We ran RPBE + transition-state theory with r2SCAN vibrations on the Pt surface vacancy of Si-terminated Pt2Si(110) in the I4/mmm structure (ideal cut, lowest-energy termination) (remark: the same calculation in r2SCAN missed its lab check on pure metals' adatoms) and found that its log10 D_defect (cm²/s) at 300 °C, ∥ [-110] is -9.2, its common logarithm of the surface mass-transport product δD (cm³/s) for diffusion along [-110] in stoichiometric material at 100 °C is -27.3, its common logarithm of the surface mass-transport product δD (cm³/s) for diffusion along [-110] in stoichiometric material at 300 °C is -21.3 and its common logarithm of the surface mass-transport product δD (cm³/s) for diffusion along [-110] in stoichiometric material at 400 °C is -19.7.

We ran r2SCAN + transition-state theory with r2SCAN vibrations on interstitial Hf in Al3Hf (I4/mmm) (D022 structure) (remark: this method missed its lab check on diffusion in compounds; its lowest form is Hf on Al's site plus Al interstitial; a lower path may exist) and found that its log10(D_defect,c / cm² s⁻¹) at 300 °C is -25.8.

When the Si adatom on Ni/Si-terminated δ-Ni2Si(001) (ideal cut, lowest-energy termination) is calculated with PBEsol + transition-state theory with r2SCAN vibrations (remark: the same calculation in r2SCAN missed its lab check on pure metals' adatoms; its lowest form is Si on Ni's site plus Ni adatom; this ideal face wouldn't be stable in equilibrium), the decimal logarithm of the defect diffusivity in cm²/s for surface migration across [010] at 300 °C is -8.8, the common logarithm of the surface mass-transport product δD (cm³/s) across [010] in stoichiometric material at 100 °C is -31.5, the common logarithm of the surface mass-transport product δD (cm³/s) across [010] in stoichiometric material at 300 °C is -23.8 and the common logarithm of the surface mass-transport product δD (cm³/s) across [010] in stoichiometric material at 400 °C is -21.6.